DFT results

Compound, Symmetry, Case, Functional, Remark, Result
Au4AgIn, "C2/m, monoclinic", "ε_[001] = -0.8%, uniaxial", PET-OMAD-S (machine-learned potential), -, strain-induced change in total energy 0.201 meV/atom; uniaxial stress (tension positive) -0.486 GPa
Al6N5P, "P31m, trigonal", biaxially strained by -2.4% in the (0001) plane, PET-OMAD-S (machine-learned potential), -, strain-induced change in total energy 16.61 meV/atom; half-trace of the in-plane stress tensor (compression negative) -9.820 GPa
CsHO, "Cmc2_1, orthorhombic", biaxially strained by -3% in the (001) plane, r2SCAN, -, strain-induced change in total energy 3.584 meV/atom; half-trace of the in-plane stress tensor (compression negative) -1.065 GPa
FrNa2AsS4, "I-42m, tetragonal", biaxially strained by +0.75% in the (100) plane, PET-MAD-S 1.6 (machine-learned potential), -, strain-induced change in total energy 0.325 meV/atom; half-trace of the in-plane stress tensor (compression negative) 0.227 GPa
W3MoS4Te4, P3m1, -3% biaxial strain in the (0001) plane, r2SCAN+D3(BJ), -, strain-induced change in total energy 28.52 meV/atom; half-trace of the in-plane stress tensor (compression negative) -7.484 GPa
FePt2Ni, "P4/mmm, tetragonal", "ε_[001] = -1.5%, uniaxial", EAM (force field), -, strain-induced change in total energy 0.472 meV/atom; uniaxial stress (tension positive) -0.747 GPa
BaB2GeO6, "R-3, rhombohedral", "ε_[0001] = +0.75%, uniaxial", MACE-MPA-0 (machine-learned potential), -, strain-induced change in total energy 0.145 meV/atom; uniaxial stress (tension positive) 0.515 GPa
ordered Si0.5Ge0.25Sn0.25, "Cm, monoclinic", "ε_[010] = -1.5%, uniaxial", BEEF-vdW, -, strain-induced change in total energy 1.923 meV/atom; uniaxial stress (tension positive) -1.536 GPa
tetragonal GeO2, -, under +5.4% shear between [001] and [100], SOGGA, -, strain-induced change in total energy 12.23 meV/atom; τ_shear 7.698 GPa
Cd3ZnS3Te, "P3m1, trigonal", biaxially strained by +1.5% in the (0001) plane, r2SCAN, -, strain-induced change in total energy 3.143 meV/atom; half-trace of the in-plane stress tensor (compression negative) 1.263 GPa
InGa4Sb5, R3m, -1.2% biaxial strain in the (0001) plane, PBEsol, -, strain-induced change in total energy 2.950 meV/atom; half-trace of the in-plane stress tensor (compression negative) -1.351 GPa
SbSeCl, "C2/m, monoclinic", biaxially strained by +3% in the (100) plane, r2SCAN+D3(BJ), -, strain-induced change in total energy 6.777 meV/atom; half-trace of the in-plane stress tensor (compression negative) 1.266 GPa
fluorite-type CoSi2, "Fm-3m, cubic", "ε_[111] = -3%, uniaxial", GFN1-xTB (tight binding), -, strain-induced change in total energy 6.470 meV/atom; uniaxial stress (tension positive) -5.158 GPa
SrMg2H6, P-31m, -2.25% biaxial strain in the (11-20) plane, r2SCAN, -, strain-induced change in total energy 2.912 meV/atom; half-trace of the in-plane stress tensor (compression negative) -1.637 GPa
GaAlNP, "R3m, rhombohedral", "+1% biaxial strain parallel to (0001), zero out-of-plane strain", HSE06, -, strain-induced change in total energy 2.413 meV/atom; half-trace of the in-plane stress tensor (compression negative) 2.522 GPa
Ge, P43212, +3% biaxial strain in the (001) plane, r2SCAN, -, strain-induced change in total energy 18.78 meV/atom; half-trace of the in-plane stress tensor (compression negative) 4.528 GPa
w-BAs, -, "ε_[0001] = -4.5%, uniaxial", GFN1-xTB (tight binding), -, strain-induced change in total energy 36.36 meV/atom; uniaxial stress (tension positive) -20.55 GPa
4H-ZnS, P63mc, -2% uniaxial strain along [11-20], PET-MAD-S 1.6 (machine-learned potential), -, strain-induced change in total energy 2.481 meV/atom; uniaxial stress (tension positive) -1.987 GPa
ordered Ga0.5Al0.5N, "R-3m, rhombohedral", "ε_[0001] = +1.5%, uniaxial", r2SCAN, -, strain-induced change in total energy 3.612 meV/atom; uniaxial stress (tension positive) 9.201 GPa
Ti3Pd5, P4/mmm, -0.8% biaxial strain in the (110) plane, HSE06, -, strain-induced change in total energy 2.018 meV/atom; half-trace of the in-plane stress tensor (compression negative) -2.743 GPa
β-Cu2HgI4, "I-42m, tetragonal", "ε_[001] = -1.5%, uniaxial", r2SCAN, -, strain-induced change in total energy 0.364 meV/atom; uniaxial stress (tension positive) -0.229 GPa
monoclinic AlNbO4, "C2/m, monoclinic", "under uniaxial strain of +3% in the [010] direction, other dimensions fixed", SevenNet-l3i5 (machine-learned potential), -, strain-induced change in total energy 9.630 meV/atom; uniaxial stress (tension positive) 8.146 GPa
B1 ZnO, -, "ε_[001] = +0.75%, uniaxial", r2SCAN, -, strain-induced change in total energy 0.234 meV/atom; uniaxial stress (tension positive) 0.982 GPa
Mo3S3Se2Te, "P3m1, trigonal", "ε_[1-100] = +1.6%, uniaxial", GFN1-xTB (tight binding), doubtful: it relaxed to a cell whose proportions differ from the given one's by over 8%, strain-induced change in total energy 1.959 meV/atom; uniaxial stress (tension positive) 2.060 GPa